DFT results

Task: estimate the r2SCAN+rVV10 result for a (001)-oriented GeAsSe surface (Pnna, No. 52) (2 Se termination above 2 As, from the bulk band edges).
Answer: electron affinity χ 4.0 eV

Q: What does r2SCAN+rVV10 give for RuTlO3 (R-3, No. 148)?
A: The shortest Ru–O distance is 1.94 Å and the shortest Tl–O distance is 2.47 Å.

Q: What does r2SCAN+U give for the (010) surface of MnGa2F6 (C2/c) (ending in 2 F over 2 F and 2 Ga)?
A: The local magnetic moment of the topmost Mn atoms is 4.23 μ_B.

Task: estimate the hybrid DFT (HSE06) result for the (101) surface of Cs3SmP2S8 (P21/c) (ending in Cs (out of CsS) over half a plane of S, S, S (out of CsS), S (out of CsS), 2 P (out of CsP2S), CsS (out of CsP2S), Cs (out of CsS), Sm, 2 S, Cs (out of CsS), 2 S, half a plane of S, S, S (out of CsS) and 2 S, from the bulk band edges) (remark: 4f levels left out).
Answer: ionization potential (IP) 5.1 eV

Task: estimate the r2SCAN with HSE06 band edges result for a nitrogen atom occupying an oxygen lattice site in CaGeSiO5 (C2/c, No. 15) (site 8f at 0.19 0.43 0.91, in the growth that favours it most).
Answer: formation energy with the Fermi level at midgap 2.90 eV

Q: What does DFT (r2SCAN) give for a neutral Fe vacancy in FeTe2 (Pa-3) (Fe-rich)?
A: The defect formation enthalpy ΔHf is 0.2 eV.

Task: estimate the DFT (r2SCAN) result for the (010) surface of Sc3Ir4Al (Pmmm) (ending in ScIr2Al over Sc2Ir2 and, on the other side, ending in Sc2Ir2 over ScIr2Al).
Answer: mean specific surface energy 2.15 J m-2 and average tensile surface stress (τ11 + τ22)/2 3.4 N/m

Task: estimate the r2SCAN+rVV10 with HSE06 band edges result for a tin atom occupying an antimony lattice site in YSbSe3 (P21/m, No. 11).
Answer: ε(0/+) − Ev 0.12 eV, donor ionization energy (0/+) 1.21 eV, acceptor ionization energy (−/0) 0.33 eV and Ec − ε(−/0) 1.01 eV

Task: estimate the r2SCAN with HSE06 band edges result for an oxygen self-interstitial in DyRbO2 (R-3m, No. 166) (remark: further charges may be stable).
Answer: unpaired-electron count n_unp at a net charge of +1 1, unpaired-electron count n_unp at a net charge of 0 0.00 and unpaired-electron count n_unp at a net charge of -2 0.00

Task: estimate the hybrid DFT (HSE06) result for Be on Ga's site next to Zn on Ga's site in wurtzite GaN (P63mc) (remark: the host may rearrange around Be_Ga–Zn_Ga(+1)).
Answer: magnetic moment (q = +1) 1 μ_B

Q: What does r2SCAN with HSE06 band edges give for a lithium atom occupying a calcium lattice site in monocalcium aluminate (P21/c, No. 14) (site 4e at 0.47 0.24 0.15)?
A: The ZPL (e⁻ capture at q = 0) is 4.99 eV, the Franck–Condon shift for electron capture at charge 0 is 1.64 eV, the mean phonon energy Eph for capture of an electron by the 0 charge state is 65 meV, the lower bound on the Huang–Rhys factor S for electron capture in charge state 0 is 25.2, the classical electron capture barrier ΔEb (initial charge 0) is 1.71 eV and the emission peak energy for radiative electron capture in charge state 0 is 3.35 eV.

Task: estimate the DFT (r2SCAN) result for a (110)-oriented cesium-I surface (a half layer of Cs termination above Cs).
Answer: vacuum work function 1.9 eV
Experimentally, the (110) surface of Cs (Im-3m) has a work function of 2.18 eV (bcc, single crystal, (110) face).